Calculated properties

Q: What does r2SCAN shifted to the HSE06 gap with spin–orbit coupling give for CsHgIrF6 [P312]?
A: The theoretical absorption threshold measured from the band-gap energy is 0.17 eV, the direct optical absorption onset E_onset at 10 μm⁻¹ is 2.21 eV and the ideal PCE at 0.5 μm absorber thickness (direct transitions only) is 19.8 %.

Q: What does r2SCAN shifted to the HSE06 gap give for NiRaIO6 [P312]?
A: The theoretical absorption threshold measured from the band-gap energy is 0.10 eV, the direct optical absorption onset E_onset at 10 μm⁻¹ is 3.47 eV, the α_direct at λ = 589 nm is 0.00 per μm and the ideal PCE at 0.5 μm absorber thickness (direct transitions only) is 11.7 %.

Q: What does r2SCAN shifted to the HSE06 gap with spin–orbit coupling give for Sr5PoSe4 [I4/m]?
A: The theoretical absorption threshold measured from the band-gap energy is 0.32 eV, the direct optical absorption onset E_onset at 10 μm⁻¹ is 3.55 eV, the α_direct at λ = 589 nm is 0.00 per μm and the ideal PCE at 0.5 μm absorber thickness (direct transitions only) is 7.6 %.

Task: estimate the r2SCAN shifted to the HSE06 gap result for Ca4SbAsO [I4mm].
Answer: theoretical absorption threshold measured from the band-gap energy 0.23 eV, direct optical absorption onset E_onset at 10 μm⁻¹ 2.68 eV, α_direct at λ = 589 nm 3.7 per μm and ideal PCE at 0.5 μm absorber thickness (direct transitions only) 18.7 %

Task: estimate the r2SCAN+rVV10 shifted to the HSE06 gap result for Sb3SeBr4Cl3 [P3m1].
Answer: theoretical absorption threshold measured from the band-gap energy 0.35 eV, direct optical absorption onset E_onset at 10 μm⁻¹ 2.96 eV, α_direct at λ = 589 nm 0.00 per μm and ideal PCE at 0.5 μm absorber thickness (direct transitions only) 5.9 %

Task: estimate the r2SCAN+rVV10 shifted to the HSE06 gap result for PaSeSBr [P3m1].
Answer: theoretical absorption threshold measured from the band-gap energy 0.06 eV, direct optical absorption onset E_onset at 10 μm⁻¹ 2.24 eV, α_direct at λ = 589 nm 0.00 per μm and ideal PCE at 0.5 μm absorber thickness (direct transitions only) 18.1 %

Q: What does r2SCAN+U+rVV10 shifted to the HSE06 gap give for FeI2Br [Imm2]?
A: The theoretical absorption threshold measured from the band-gap energy is 0.50 eV, the direct optical absorption onset E_onset at 10 μm⁻¹ is 2.25 eV, the α_direct at λ = 589 nm is 7.3 per μm and the ideal PCE at 0.5 μm absorber thickness (direct transitions only) is 16.1 %.

Q: What does r2SCAN+rVV10 shifted to the HSE06 gap give for BaAgTeBr [P4/nmm]?
A: The theoretical absorption threshold measured from the band-gap energy is 1.02 eV, the direct optical absorption onset E_onset at 10 μm⁻¹ is 3.04 eV, the α_direct at λ = 589 nm is 0.15 per μm and the ideal PCE at 0.5 μm absorber thickness (direct transitions only) is 7.9 %.

Q: What does r2SCAN shifted to the HSE06 gap with spin–orbit coupling give for Na4Au2BiP [Amm2]?
A: The theoretical absorption threshold measured from the band-gap energy is 0.15 eV, the direct optical absorption onset E_onset at 10 μm⁻¹ is 1.03 eV, the α_direct at λ = 589 nm is 31 per μm and the ideal PCE at 0.5 μm absorber thickness (direct transitions only) is 13.3 %.

Q: What does r2SCAN shifted to the HSE06 gap with spin–orbit coupling give for ZrK2I6 [R-3]?
A: The theoretical absorption threshold measured from the band-gap energy is 0.05 eV, the direct optical absorption onset E_onset at 10 μm⁻¹ is 2.68 eV, the α_direct at λ = 589 nm is 0.00 per μm and the ideal PCE at 0.5 μm absorber thickness (direct transitions only) is 12.7 %.

Q: What does r2SCAN+rVV10 shifted to the HSE06 gap give for InMgLaSe3 [Cmcm]?
A: The theoretical absorption threshold measured from the band-gap energy is 0.42 eV, the direct optical absorption onset E_onset at 10 μm⁻¹ is 3.03 eV, the α_direct at λ = 589 nm is 0.00 per μm and the ideal PCE at 0.5 μm absorber thickness (direct transitions only) is 10.9 %.

Q: What does r2SCAN+rVV10 shifted to the HSE06 gap give for KSrPSe4 [P21/m]?
A: The theoretical absorption threshold measured from the band-gap energy is 0.36 eV, the direct optical absorption onset E_onset at 10 μm⁻¹ is 3.45 eV, the α_direct at λ = 589 nm is 0.00 per μm and the ideal PCE at 0.5 μm absorber thickness (direct transitions only) is 6.6 %.